At the r2SCAN+D3(BJ) level, TaHfS3Se (Pm, no. 6) shows a mean spacing of the layers of 6.002 Å.

At the r2SCAN+D3(BJ) level, PdTaF6 (palladium tantalum fluoride) (C2/m, no. 12) shows a mean spacing of the layers of 3.715 Å.

At the r2SCAN+rVV10 level, SnGeSTe (Pm, no. 6) shows a mean spacing of the layers of 11.24 Å.

According to HSE06+D3, Zr3S3Se2Te (Cm, no. 8) has a mean spacing of the layers of 6.391 Å.

According to r2SCAN+D3(BJ), ZrVTe4 (P2/m) has a mean spacing of the layers of 6.597 Å.

At the r2SCAN+D3(BJ) level, Nb2MoTe6 (niobium molybdenum telluride) (C2/m, no. 12) shows a mean spacing of the layers of 6.929 Å.

At the HSE06+D3 level, InSbS3 (C2/m, no. 12) shows a mean spacing of the layers of 9.578 Å.

At the HSE06+D3 level, ZrHfSe3Te (C2/m, no. 12) shows a mean spacing of the layers of 6.547 Å.

According to r2SCAN+D3(BJ), Mo2ZrSe4Te2 (Cm, no. 8) has a mean spacing of the layers of 6.733 Å.

According to r2SCAN+D3(BJ), SnGeBi4Te8 (Cm, no. 8) has a mean spacing of the layers of 14.22 Å.

At the r2SCAN+D3(BJ) level, MoVTe4 (molybdenum vanadium telluride) (Cm, no. 8) shows a mean spacing of the layers of 6.617 Å.

According to rVV10, Sb2Se3 (antimony selenide) (P21/c, no. 14) has a mean spacing of the layers of 5.117 Å.

According to r2SCAN+D3(BJ), PtTaS2Se2 (Cm, no. 8) has a mean spacing of the layers of 5.913 Å.

According to rVV10, MgZnBi (C2/m) has a mean spacing of the layers of 7.412 Å.

At the r2SCAN+rVV10 level, CaTlBr3 (calcium thallium bromide) (P21/m, no. 11) shows a mean spacing of the layers of 6.579 Å.

At the HSE06+D3 level, LiZnCl3 (lithium zinc chloride) (C2/m, no. 12) shows a mean spacing of the layers of 10.04 Å.

According to HSE06+D3, ordered MoS1.5Te0.5 (P2/m, no. 10) has a mean spacing of the layers of 6.524 Å.

According to r2SCAN+rVV10, ordered MoS0.5Te1.5 (C2/m, no. 12) has a mean spacing of the layers of 7.015 Å.

According to HSE06+D3, SbAsO3 (P21/c) has a mean spacing of the layers of 6.643 Å.

At the r2SCAN+D3(BJ) level, TaW2S4Se2 (Cm) shows a mean spacing of the layers of 6.220 Å.

At the HSE06+D3 level, TiSn2S2Se4 (C2/m) shows a mean spacing of the layers of 6.216 Å.

At the r2SCAN+rVV10 level, CdPb2O2Cl2 (C2/m, no. 12) shows a mean spacing of the layers of 6.391 Å.

At the HSE06+D3 level, Sn2ZrS5Se (Cm, no. 8) shows a mean spacing of the layers of 6.167 Å.

According to r2SCAN+D3(BJ), WMoVSe6 (tungsten molybdenum vanadium selenide) (Cm, no. 8) has a mean spacing of the layers of 6.431 Å.